DFT results

DFT-r2SCAN run on sinoite (disilicon dinitride oxide), nearest-neighbor Al_{Si}–Va_{O} pair, most stable configuration of each charge state (remark: not checked against measurements) finished: lowest diagonal component of the elastic dipole tensor in its principal axes, for charge state -1 and a Fermi level at the valence band edge (positive if it swells the crystal) = -4.3 eV, median eigenvalue of P_ij for q = -1 and E_F = E_v (positive = lattice expansion) = 2.9 eV, largest principal value of the elastic dipole tensor in charge state -1 with the Fermi level at the VBM (positive for lattice expansion) = 5.9 eV
TASK run on N on Si's site near the interface of pseudomorphic Si0.75Ge0.25 on Si(001), 7.2 Å into the Si from interface 1, at a site bonded to 4 Si (remark: one site in one model; the same calculation in HSE06 missed its lab check) finished: ε(0/-1) − E_VBM, Si0.75Ge0.25 = 0.53 eV
DFT-HSE06 run on InAlP2 [P-4m2], interstitial K (remark: the carriers may be the host's own; a lower state may be missing; a further charge may be stable; this method missed its lab check) finished: only stable charge state q = 1 e
PBEsol on HSE06 geometries run on zinc-blende Si0.5Ge0.5, Nb_{Si} defect, an ordered alloy, charge -1, spin 1, about Td symmetry, nucleus: Nb with 4 Ge at 2.53 Å, part of the defect and with the most spin (remark: not checked against measurements) finished: eQV_zz/h of the ⁹³Nb nucleus = 0.00 MHz